| formula | space group | system | expt. | method | remark | computed band gap [eV] |
|---|---|---|---|---|---|---|
| Sb4SeO7 | P-1 | - | - | rev-vdW-DF2 | doubtful: the gap is so narrow that the bands may be crossed or inverted | 0.12 |
| Ni2GaS3 | Cm | Imm2 order | - | r²SCAN | - | 0.00 |
| Al3GaY3P7 | R3m | - | - | evGW0@r2SCAN | - | 2.04 |
| sodium tin tribromide | P1 | ordered Cm structure with 57% unlike-atom pairs | - | DFT-LDA | - | 1.76 |
| Ni5Zn | P6/mmm | - | - | r²SCAN | - | 0.00 |
| Zr2TiSn2Se10 | P3m1 | -2.4% uniaxial strain along [1-100], other dimensions held | - | MVS | - | 0.31 |
| C2H4N2O2 | P21/c | - | - | HSE06+D3 | - | 4.95 |
| Pt3Co3MoTi | P-4m2 | -1.5% isotropic strain within the (001) plane | - | r²SCAN | - | 0.00 |
| Sn2ZnMgP4O16 | C2/m | -1.5% isotropic strain within the (001) plane | - | HSE | - | 4.90 |
| W5Mo5Nb2 | P2/c | - | - | r²SCAN | - | 0.00 |
| ScSn2TaO6 | Fm-3m | - | - | r²SCAN | - | 2.22 |
| Zn4HgS5 | I-4 | - | - | HSE | - | 2.55 |
| LiRb2NF6 | Fm-3m | - | - | WC | - | 2.81 |
| ZnTi2N MAX phase | - | - | - | LAK | - | 0.00 |
| β-ZnCePO | - | - | - | GGA-PBEsol | - | 0.00 |
| Zn4RhIrSr2 | Amm2 | +3.38% shear deformation between [001] and [100] | - | HSE | - | 0.00 |
| VHgS2 | Pmc2_1 | without spin polarization | - | DFT-LDA | - | 0.00 |
| AgFe3Ti8 | P4/mmm | - | - | HSE12s | - | 0.00 |
| Hg2PdTl2Cl8 | C2/m | - | - | HSE | - | 2.92 |
| Ni3Pt2Ru3Mn2 | P4/mmm | - | - | GGA-PBEsol | - | 0.00 |
| In5CuCo4 | P4/mmm | - | - | GGA-PBEsol | - | 0.00 |
| Zn2SnSiBi4 | I-4 | - | - | WC | - | 0.00 |
| Ir3Si | I4/mcm | -3% biaxial strain in the (110) plane | - | vdW-DF-C09 | - | 0.00 |
| CaGeCl4 | C2/m | - | - | HSE | - | 3.85 |
| Sb4Te3 | R-3m | - | - | optPBE-vdW | - | 0.00 |
| NaCl-type gallium(II) telluride | - | uniaxial strain ε = +1% along [110] | unstrained GaTe (C2/m): band gap 1.66 eV (298 K) | GW (G0W0 from PBE) | - | 0.00 |
| CoIn2TiO6 | R3 | +2.25% biaxial strain in the (0001) plane | - | HSE | - | 0.00 |
| ZnCuPtSr | R3m | - | - | HSE | - | 0.00 |
| Ru5Ge | Cmmm | - | - | r²SCAN | - | 0.00 |
| Sc4CdP4Se | R3m | - | - | HSE | - | 2.25 |
| In2Hf5N3 | R-3m | - | - | vdW-DF2 | - | 0.00 |
| zinc blende SiGe | F-43m | -3.6% strain along the [001] axis, no transverse cell relaxation | Si0.5Ge0.5 (alloy, amorphous): optical gap 1.45 eV (film, hydrogenated a-Si,Ge:H, about 50 at.% Ge, glow discharge, Tauc plot) | GFN1-xTB (tight binding) | doubtful: the gap is so narrow that the bands may be crossed or inverted | 0.05 |